First-principles data

| compound | space group | system | functional | remark | result |
|---|---|---|---|---|---|
| rhombohedral N$_{8}$TaY$_{3}$Zr$_{3}$ | R$\bar{3}$m | neutral Y-on-Zr antisite defect, 30-atom cell | r2SCAN meta-GGA | - | N(E) within ~0.4 eV of E$_{F}$ 0.136 states/eV per atom |
| tetragonal Ba$_{2}$Ga$_{7}$Sn | P$\bar{4}$m2 | neutral missing Ba atom, 30-atom cell, from the pure elements | HSE06 hybrid DFT | doubtful: it includes the strain energy of another functional's geometry | formation enthalpy 3.04 eV |
| (11$\bar{2}$0) trigonal Co$_{3}$Ni$_{2}$Rh surface | P3m1 | 3.8 Å film | HSE06 hybrid DFT | - | workfunction 4.47 eV |
| YMnGe | P4/nmm | (001) surface, 14.3 Å film | HSE06 hybrid DFT | - | theoretical energy band gap 0.00 eV |
| PtPd3Ag2 | P21/m | - | EAM (force field) | - | K$_{0}$ 172 GPa |
| trigonal InSe$_{3}$Sn | P$\bar{3}$1m | 2D sheet, 1 layer | PBEsol+D3(BJ) | - | theoretical direct band gap 1.113 eV |
| orthorhombic MoNbSe$_{3}$Te | Pmn2$_{1}$ | 2D sheet, 3 layers | r2SCAN+D3(BJ) | - | cleavage energy 0.50 J/m² |
| (010) monoclinic AsSc$_{3}$Te$_{3}$ surface | P2$_{1}$/m | 9.9 Å film | DFT-LDA | - | ionization potential 5.24 eV |
| xieite (iron chromite) | - | neutral missing Cr atom, 42-atom cell | r2SCAN meta-GGA | - | average outward relaxation of the first-neighbor shell around the defect 0.165 Å; largest displacement of a host atom 0.443 Å |
| (001) orthorhombic GeNiTa surface | Pnma | 10.7 Å film | HSEsol | - | workfunction 4.34 eV |
| (110) tetragonal Cr$_{4}$VW$_{3}$ surface | P4/mmm | 4.2 Å film | HSEsol | doubtful: it includes the strain energy of another functional's geometry | surface energy per unit area 3.86 J/m² |
| CaV4O8 | P1 | neutral O vacancy (site 7 of 8), 26-atom cell, from the pure elements | GGA-PBEsol | doubtful: it relaxed to a cell whose proportions differ from the given one's by over 8% | formation enthalpy 3.25 eV |
| HP-clinoenstatite magnesium metasilicate | - | substitutional Ga impurity at the Mg site (site 1 of 2), 1 in 12 | r2SCAN meta-GGA | - | lattice parameter a 9.454 Å; b-axis lattice constant 8.889 Å; unit-cell parameter c 5.005 Å; mean dopant–neighbour distance over the 6 closest atoms 2.208 Å; lattice volume change on a per-atom basis 1.679 % |
| orthorhombic C$_{2}$TiV$_{2}$ | Immm | substitutional N impurity at the C site, 25% N | r2SCAN meta-GGA | - | lattice parameter a 2.980 Å; b-axis lattice constant 3.988 Å; unit-cell parameter c 9.176 Å; mean dopant–neighbour distance over the 6 closest atoms 2.036 Å; lattice volume change on a per-atom basis -1.333 % |
| tetragonal CsH$_{4}$KPd | I$\bar{4}$m2 | substitutional Rb impurity at the Cs site, 1 in 4 | MS1 | doubtful: it includes the strain energy of another functional's geometry | substitution energy -0.11 eV |
| (100) orthorhombic Ba$_{6}$InMg$_{2}$ surface | Fmmm | 12.1 Å film | r2SCAN+SOC | - | workfunction 2.49 eV |
| orthorhombic CNNb$_{2}$ | Cmc2$_{1}$ | neutral missing N atom, 32-atom cell | optPBE-vdW | - | N(E) within ~0.4 eV of E$_{F}$ 0.516 states/eV per atom |
| orthorhombic GeMoZr | Pnma | - | PET-OMat-S (machine-learned potential) | - | average volume per atom 17.6 Å^3/atom |
| monoclinic Hf$_{3}$S$_{4}$Te$_{2}$ | C2/m | 2D sheet, 2 layers | SG4 | - | workfunction 4.88 eV |
| BaPo | Fm-3m | (110) surface, 7.5 Å film | r2SCAN+D4+SOC | - | theoretical direct band gap 0.630 eV |
| hexagonal ordered LaAs$_{0.5}$Sb$_{0.5}$ | P6$_{3}$/mmc | - | HSE06 hybrid DFT | - | N(E) within ~0.4 eV of E$_{F}$ 0.107 states/eV per atom |
| MoCu | P4/mmm | W substituting for Mo, 1 in 16 | HSE06 hybrid DFT | - | N(E) within ~0.4 eV of E$_{F}$ 0.530 states/eV per atom |
| orthorhombic Al$_{10}$Cu$_{2}$Mo$_{3}$W | Cmmm | neutral missing Cu atom, 32-atom cell, from the pure elements | GGA-PBEsol | - | formation enthalpy 1.53 eV |
| rhombohedral Al$_{3}$HfPd$_{4}$ | R$\bar{3}$m | - | PET-OMAD-S (machine-learned potential) | - | c$_{44}$ 43.96 GPa; ν$_{H}$ 0.369; longitudinal sound velocity v$_{l}$ (polycrystalline) 4.782 km s⁻¹; transverse acoustic velocity v$_{T}$ in polycrystalline form 2.177 km s⁻¹; Debye temperature from elastic wave velocities 295.6 K |